First-principles data

Within r2SCAN with HSE06 band edges, a substitutional Si impurity at the O site in monoclinic hafnia (P2₁/c) (at the 4e position, surrounded by 3 hafnium and 1 oxygen atoms averaging 2.19 Å away) (remark: a charge may not be stable; the host's gap may be too narrow; the carriers probably lie mostly on the host's atoms) is found to have a triple acceptor level (3-/2-) above E_v of 5.32 eV, a triple acceptor level (3-/2-) below E_c of 0.36 eV, a transition level (4-/3-) above E_v of 5.46 eV and a transition level (4-/3-) below E_c of 0.22 eV.